{"compound": "MoOI2/MoSi2(110) (tetragonal phase, Mo/Si-terminated)", "method": "rev-vdW-DF2", "d(Mo_ads–Si_surf), shortest [Å]": 2.29, "shortest molybdenum-molybdenum bond from adsorbate to surface [Å]": 2.73, "d(I_ads–Mo_surf), shortest [Å]": 2.84, "d(O_ads–Si_surf), shortest [Å]": 1.75, "d(O_ads–Mo_surf), shortest [Å]": 2.11, "length of the longest Mo-I bond within the adsorbed species [Å]": 2.98}